Calculated properties

At the r2SCAN on r2SCAN+rVV10 geometries level, an F atom (bonded to Ru of the surface; one of 2 alike) of reacted XeF2 (split into Xe (on Ru) and 2 × F (on Ru)) on Ru(0001)-(2×2) with 0.25 ML of O in hcp sites (surface coverage 0.99 nm⁻²) (remark: other products may be lower) shows a Bader charge on F in the ground state of -0.60 e, a Q_Bader of F (final state, incl. core-hole charge) of 0.00 e and a Bader electrons gained by the adsorbate upon core-hole creation (overestimates the charge transfer) of 0.42. At the HSE06-D3(BJ)//r2SCAN+rVV10 level, the etch step NF3(g) → F (on 1 Si) + NF2 (on 1 Si) (NF3 breaking its N-F bond) on bare Si(100), with buckled dimers (p(2×2)) (1.18 nm² cell) (remark: not checked against measurements; its electronic state is in doubt) shows an energy change of reaction from isolated reactants to product, best site found of -4.67 eV. At the optB86b-vdW on r2SCAN geometries level, dissolved Sn in Ti2N in P42/mnm (rich limits set by the pure elements or spontaneous vacancies, ignoring other compounds) (remark: not checked against measurements) shows an equilibrium E_a for interstitial diffusion from the ground-state site, Ti-rich of 2.65 eV and an equilibrium E_a for interstitial diffusion from the ground-state site, N-rich of 4.83 eV. According to DD-RSH-CAM, a W-on-Al substitution (W_Al) in Y3Al5O12 garnet (lattice site of multiplicity 16 and Wyckoff letter a, bonded to 6 O, bond lengths averaging 1.92 Å) has a shortest W–O separation, defect charge 0 of 2.09 Å, an off-center displacement of W (charge state 0) of 0.00 Å, a shortest W–O separation, defect charge -1 of 2.09 Å, an off-center displacement of W (charge state -1) of 0.12 Å, a shortest W–O separation, defect charge -2 of 2.09 Å and an off-center displacement of W (charge state -2) of 0.30 Å. At the PBEsol on HSE06 geometries level, a P–vacancy defect pair (P_Si–V_C) in 4H-SiC (4H polytype, charge +2, spin 1/2, on the quasi-cubic site of C and the quasi-cubic site of Si, about C3v symmetry, nucleus: Si with 4 C at 1.88 to 1.89 Å, 4.43 Å from the atom with the most spin, mean of 3 alike) (remark: the isotropic part lacks core polarization) shows a ²⁹Si Fermi contact term of -6.61 MHz and an A_dip(²⁹Si) (A∥ = A_iso + 2A_dip) of -0.28 MHz. According to CCSD(T)//ωB97X-D3(BJ), the gas-phase dissociative electron attachment e⁻ + PH2(OSiMe3) → PH2⁻ + OSiMe3 (remark: not checked against measurements) has a thermochemical threshold E_th(0 K) of 2.78 eV. According to PBE0-D3(BJ)//ωB97X-D3(BJ), the post-reaction complex of the ligand exchange AlH(CH3)2 + Al(C2H5)3 → AlH(C2H5)(CH3) + Al(C2H5)2(CH3) in the gas phase (singlet spin state) (remark: not checked against measurements) has a ΔH(298 K) relative to separated reactants of -126.9 kJ mol⁻¹. According to ωB97M-V/C-PCM//B3LYP-D4, the reaction of HF(aq) with the low-k SiOCH model cluster SiF3-CH3 that cleaves the Si–C bond (no further explicit waters, etchant at 1 mol/L, direct path with no adduct) (remark: this method missed its lab check) has a maximum Gibbs energy rise from the reactants or any minimum to a later transition state at 25 °C of 177.4 kJ mol⁻¹ and a log₁₀(k_TST/s⁻¹) per bond (25 °C, [etchant] = 1 M) of -18.3. According to ωB97M-V//ωB97X-D3(BJ), the gas-phase dissociation ScCl3(OH2)⁻ → ScCl2(OH2)⁻ + Cl (remark: not checked against measurements; spin-contaminated) has a ΔE of dissociation at 0 K of 5.40 eV. According to PBE0-D3(BJ)//ωB97X-D3(BJ), the process BiI(g) + e⁻ → Bi(g) + I⁺(g) + 2e⁻ (remark: not checked against measurements) has a thermochemical threshold E_th(0 K) of 12.59 eV. At the HSE06-D3(BJ)//r2SCAN+rVV10 level, the reaction Hf(NMe2)4 → HfC8H24N4(H)* (in which the surface's O-H bond parts, with what it took from the surface in brackets; Hf(NMe2)4 = tetrakis(dimethylamido)hafnium) at a full inhibitor layer of butanethiol (bound by BuSH + OH* → C4H9S* + H2O; 3.3 per nm²), less one molecule per cell, on amorphous HfO2 with 6.7 OH per nm² (1.19 nm² cell) (remark: not checked against measurements; one patch of a glass that a learned potential made) shows a final-state energy with products adsorbed, relative to reactants at infinite separation of -2.03 eV. At the r2SCAN on r2SCAN+rVV10 geometries level, the adsorbed product of the step CoCp(CO)2 → Co(C5H5)(CO)* + CO* on clean (111) surface of rhodium (surface coverage 1.01 nm⁻²) (remark: the product may have lower forms) shows a post-adsorption work function φ of 4.66 eV.